{"formula": "gas-phase dissociative electron attachment e⁻ + HfCl2(NMe2) → HfCl2 + NMe2⁻", "xc": "r2SCAN-D4//ωB97X-D3(BJ)", "remark": "not checked against measurements", "thermochemical threshold energy at 0 K [eV]": 3.75}
{"formula": "gas-phase dissociative electron attachment e⁻ + SiMe2(OH)2 → SiMe2(OH)⁻ + OH", "xc": "r2SCAN-D4//ωB97X-D3(BJ)", "remark": "not checked against measurements", "thermochemical threshold energy at 0 K [eV]": 4.77}
{"formula": "gas-phase dissociative electron attachment e⁻ + TiCl(OMe) → TiCl + OCH3⁻", "xc": "r2SCAN-D4//ωB97X-D3(BJ)", "remark": "not checked against measurements", "thermochemical threshold energy at 0 K [eV]": 3.29}
{"formula": "gas-phase dissociative ionization e⁻ + BEtCl2 → BEtCl⁺ + Cl + 2 e⁻", "xc": "B2GP-PLYP-D3(BJ)//ωB97X-D3(BJ)", "remark": "not checked against measurements", "thermochemical threshold energy at 0 K [eV]": 11.69}
{"formula": "gas-phase dissociative electron attachment e⁻ + ZnEt(iBu) → ZnEt + iBu⁻", "xc": "r2SCAN-D4//ωB97X-D3(BJ)", "remark": "not checked against measurements", "thermochemical threshold energy at 0 K [eV]": 2.78}
{"formula": "OH⁻ + CF3SO2 fragmentation channel in DEA to gaseous CF3SO3H", "case": "parent molecule: trifluoromethanesulfonic acid", "xc": "r2SCAN-D4//ωB97X-D3(BJ)", "remark": "not checked against measurements", "thermochemical threshold energy at 0 K [eV]": 1.89}
{"formula": "polar dissociation of an isolated TiHF2 molecule to TiF2⁺ and H⁻ by electron impact", "xc": "CCSD(T)//ωB97X-D3(BJ)", "remark": "not checked against measurements", "thermochemical threshold energy at 0 K [eV]": 10.02}
{"formula": "the gas-phase dissociative ionization e⁻ + TiCl4 → TiCl3 + Cl⁺ + 2 e⁻", "xc": "r2SCAN-D4//ωB97X-D3(BJ)", "remark": "not checked against measurements", "thermochemical threshold energy at 0 K [eV]": 17.18}
{"formula": "the gas-phase dissociative ionization e⁻ + VBr4 → VBr3 + Br⁺ + 2 e⁻", "xc": "PBE0-D3(BJ)//ωB97X-D3(BJ)", "remark": "not checked against measurements", "thermochemical threshold energy at 0 K [eV]": 14.18}
{"formula": "TiHF⁺ formation from gas-phase TiH2F (e⁻ + TiH2F → TiHF⁺ + H + 2e⁻)", "xc": "PBE0-D3(BJ)//ωB97X-D3(BJ)", "remark": "not checked against measurements", "thermochemical threshold energy at 0 K [eV]": 10.20}
{"formula": "electron-induced loss of a singly charged oxygen cation from gas-phase IrOCl leaving neutral IrCl and 2 free electrons", "xc": "B2GP-PLYP-D3(BJ)//ωB97X-D3(BJ)", "remark": "not checked against measurements", "thermochemical threshold energy at 0 K [eV]": 19.24}
{"formula": "gas-phase dissociative ionization e⁻ + AlCpCl2 → AlCpCl + Cl⁺ + 2 e⁻", "xc": "B2GP-PLYP-D3(BJ)//ωB97X-D3(BJ)", "remark": "not checked against measurements", "thermochemical threshold energy at 0 K [eV]": 17.68}
{"formula": "gas-phase dissociative ionization e⁻ + C5Me5 → C9H12⁺ (SMILES CC1=C(C)C(C)=C(C)[C]1) + CH3 + 2 e⁻", "case": "parent molecule: pentamethylcyclopentadienyl radical", "xc": "CCSD(T)//ωB97X-D3(BJ)", "remark": "not checked against measurements; a ground state's spin is unsure", "thermochemical threshold energy at 0 K [eV]": 11.78}
{"formula": "gas-phase dissociative electron attachment e⁻ + Si(iPr)F3 → SiF3⁻ + iPr", "xc": "CCSD(T)//ωB97X-D3(BJ)", "remark": "not checked against measurements", "thermochemical threshold energy at 0 K [eV]": 1.66}
{"formula": "gas-phase dissociative ionization e⁻ + Ta(NtBu) → Ta⁺ + NtBu + 2 e⁻", "xc": "B2GP-PLYP-D3(BJ)//ωB97X-D3(BJ)", "remark": "not checked against measurements; an atom's spin-orbit lowering may be too small", "thermochemical threshold energy at 0 K [eV]": 13.65}
{"formula": "gas-phase dissociative ionization e⁻ + ZrCpMe3 → ZrCpMe2 + CH3⁺ + 2 e⁻", "xc": "B2GP-PLYP-D3(BJ)//ωB97X-D3(BJ)", "remark": "not checked against measurements", "thermochemical threshold energy at 0 K [eV]": 12.85}